Calculated properties

We ran PBE on Ba2MgMoO6 (space group Fm-3m) (metal: Mg, start: crystal) and found that its reduction limit against Mg is 0.87 V, its capacity for Mg of the first step of reduction is 328 mAh/g, its oxidation limit against Mg is 2.59 V, its capacity for Mg of the first step of oxidation is 109 mAh/g and its width of the voltage window against Mg is 1.71 V.